DFT results

Compound; Space group; System; Theory; Remark; Result
Sn4Bi2P; R-3m; -; r²SCAN+rVV10; -; density of states within about 0.2 eV of the Fermi level 0.429 states/eV per atom
BaAuZn2Si; I4mm; -; DFT (LDA); -; density of states within about 0.2 eV of the Fermi level 0.381 states/eV per atom
Ta2NbRu2Cu; -; (110)-oriented film, about 8 Å thick; DFT (r2SCAN); -; density of states within about 0.2 eV of the Fermi level 0.611 states/eV per atom
WB2; R-3m; (11-20) surface, 4.5 Å film; hybrid DFT (HSE06); -; density of states within about 0.2 eV of the Fermi level 0.104 states/eV per atom
Ag2In3; P4/mbm; (100) surface, 3.7 Å film; mBEEF; doubtful; density of states within about 0.2 eV of the Fermi level 0.419 states/eV per atom
Sc4PdCu2Ga; R-3m; (10-10) facet, 5.3 Å film; hybrid DFT (HSE06); -; density of states within about 0.2 eV of the Fermi level 0.660 states/eV per atom
CuInGa3; P2_1/m; (100) facet, 11.9 Å film; hybrid DFT (HSE06); -; density of states within about 0.2 eV of the Fermi level 0.282 states/eV per atom
CaLa2Pd2; P4/mbm; (100) facet, 11.9 Å film; hybrid DFT (HSE06); -; density of states within about 0.2 eV of the Fermi level 0.797 states/eV per atom
L12 TiPd3; Pm-3m; -; DFT (LDA); -; "density of states within about 0.2 eV of the Fermi level 0.652 states/eV per atom; mean Fermi velocity 1.941 10⁵ m/s"
BaSrPd2P2; P-3m1; (11-20) facet, 6.2 Å film; r²SCAN+SOC; -; density of states within about 0.2 eV of the Fermi level 0.813 states/eV per atom
Fe2CoNi3; Cmmm; (010) facet, 5.2 Å film; DFT-PBEsol; -; "density of states within about 0.2 eV of the Fermi level 1.023 states/eV per atom; largest spin moment on one atom 3.015 μB"
CaScB4; P6/mmm; (11-20) surface, 9.5 Å film; DFT-PBEsol; -; density of states within about 0.2 eV of the Fermi level 0.246 states/eV per atom
Li2AuSn2; I4_1/amd; -; PBEsol+D3; -; density of states within about 0.2 eV of the Fermi level 0.263 states/eV per atom
LaRh2CoGa4; R-3m; (11-20) facet, 4.2 Å film; hybrid DFT (HSE06); -; density of states within about 0.2 eV of the Fermi level 0.416 states/eV per atom
Ru2Al3; I4/mmm; (110) surface, 4.3 Å film; DFT (r2SCAN); -; density of states within about 0.2 eV of the Fermi level 0.811 states/eV per atom
WRuGe2; Fm-3m; (110) facet, 6.5 Å film; DFT (r2SCAN); -; density of states within about 0.2 eV of the Fermi level 0.874 states/eV per atom
Mn3Sb; -; (111)-oriented film, about 9 Å thick, with Rh for the outermost Mn; DFT (LDA); -; "density of states within about 0.2 eV of the Fermi level 0.997 states/eV per atom; spin polarisation near the Fermi level 6.55 %; largest spin moment on one atom 2.062 μB"
TaNb2Mo5; I4/mmm; (100) facet, 4.5 Å film; DFT (LDA); doubtful; density of states within about 0.2 eV of the Fermi level 1.330 states/eV per atom
Sr8Ca; I4/mmm; (001) facet, 11.8 Å film; DFT (r2SCAN); -; density of states within about 0.2 eV of the Fermi level 1.283 states/eV per atom
W4Mo; I4/m; (100) facet, 3.5 Å film; hybrid DFT (HSE06); -; density of states within about 0.2 eV of the Fermi level 0.616 states/eV per atom
Zr6C5; C2/m; (110) facet, 14.2 Å film; DFT (LDA); -; density of states within about 0.2 eV of the Fermi level 0.392 states/eV per atom
YScSb2; P-3m1; (11-20) surface, 12.6 Å film; DFT (r2SCAN); -; density of states within about 0.2 eV of the Fermi level 0.131 states/eV per atom
Pt3Ni7; Pmm2; (110) surface, 4.2 Å film; DFT-PBEsol; -; "density of states within about 0.2 eV of the Fermi level 1.845 states/eV per atom; spin polarisation near the Fermi level -69.06 %; largest spin moment on one atom 0.849 μB"
MgCo2B2; I4/mmm; (100) facet, 3.4 Å film; AM05; -; density of states within about 0.2 eV of the Fermi level 0.719 states/eV per atom
AuSn2Sb; R3m; -; DFT-PBEsol; -; "density of states within about 0.2 eV of the Fermi level 0.508 states/eV per atom; mean Fermi velocity 8.594 10⁵ m/s; shear modulus (Hill average) 14.33 GPa; Young's modulus (Hill average) 40.09 GPa; elastic constant C11 77.66 GPa; elastic constant C12 52.70 GPa"
MgCu2; P6_3/mmc; (10-10) facet, 12.8 Å film; DFT (r2SCAN); -; density of states within about 0.2 eV of the Fermi level 0.362 states/eV per atom
La3Ni2Si3; Cmcm; (010) facet, 10.9 Å film; N12; -; density of states within about 0.2 eV of the Fermi level 0.701 states/eV per atom
Ag2Te3; Immm; (001) facet, 14.9 Å film; HISS; -; density of states within about 0.2 eV of the Fermi level 0.282 states/eV per atom
Sr2CoPtO6; -; (100)-oriented film, about 8 Å thick, with S for the outermost O; DFT (r2SCAN); -; "density of states within about 0.2 eV of the Fermi level 0.254 states/eV per atom; spin polarisation near the Fermi level -6.68 %; largest spin moment on one atom 2.596 μB"
La5As4Bi; I4/mmm; (110) surface, 12.4 Å film; DFT-PBEsol; -; density of states within about 0.2 eV of the Fermi level 0.092 states/eV per atom
Sc2InS; R3m; -; vdW-DF3-opt2; -; "density of states within about 0.2 eV of the Fermi level 0.568 states/eV per atom; mean Fermi velocity 3.460 10⁵ m/s"
Ir2Pt; P-3m1; -; hybrid DFT (HSE06); -; "density of states within about 0.2 eV of the Fermi level 0.849 states/eV per atom; mean Fermi velocity 6.146 10⁵ m/s"